r2SCAN with spin–orbit coupling run on As1 Cd1 P1 Sn1 [No. 9] (remark: The undoped crystal's own electrons and holes change the coefficient by 10 μV/K or more up to 10¹⁸ per cm³ at 600 K and up to 10¹⁹ at 900 K, and the second set's often at heavier doping and lower temperature too. Those values, of which some even have their sign reversed, hang on the gap, and on giving electrons and holes the same relaxation time. r2SCAN usually makes a gap too narrow. HSE06 gives these bands a gap of 0.74 eV) finished: undoped Seebeck coefficient with scattering by density of states (300 K) = -629 μV/K, undoped Seebeck coefficient with scattering by density of states (600 K) = -298 μV/K, undoped Seebeck coefficient with scattering by density of states (900 K) = -187 μV/K